Simulation summary

[PBEsol ΔSCF on r²SCAN geometries] amorphous HfO2 capacitor with TiN(001) electrodes and 5.2 excess O atoms per nm², Hf atom (bonded to 7 O at 2.06 to 2.34 Å and 1 N at 2.75 Å; bonded to the added N; 3.4 Å into the amorphous HfO2 from the electrode's outer plane) at N on O's site (2.1 Å into the amorphous HfO2 from the electrode's outer plane) in a stack (remark: atoms' shifts narrowly missed their lab check; one small model of the interface; the stack has a lower, rebuilt form; the oxide's binding energies are probably too high): Hf 4f binding energy relative to gas-phase HfF4 (solid referenced to the Fermi level, gas to the vacuum level) = -8.28 eV